Calculated properties

ordered Ga<sub>1.5</sub>Al<sub>0.5</sub>O<sub>3</sub> (space group Cm, no. 8), uniaxial [010] strain of +2%, laterally clamped | GFN1-xTB (tight binding) | total energy per atom referenced to zero strain: 3.045 meV per atom | axial stress under uniaxial loading (tensile positive): 4.337 GPa
Cr<sub>2</sub>Fe<sub>2</sub>C (space group P4/mmm, no. 123), -2% uniaxial deformation along [001] | GGA-PBE (remark: doubtful) | total energy per atom referenced to zero strain: 7.972 meV per atom | axial stress under uniaxial loading (tensile positive): -11.92 GPa
TiGeSi (space group F222, no. 22), -1.5% uniaxial deformation along [001] | GGA-PBE (remark: doubtful) | total energy per atom referenced to zero strain: 3.763 meV per atom
ordered Sn<sub>0.5</sub>Ge<sub>0.5</sub>Se<sub>2</sub> (space group P-3m1, no. 164), +2.4% uniaxial deformation along [0001] | r²SCAN+D3(BJ) | total energy per atom referenced to zero strain: 0.938 meV per atom | axial stress under uniaxial loading (tensile positive): 0.590 GPa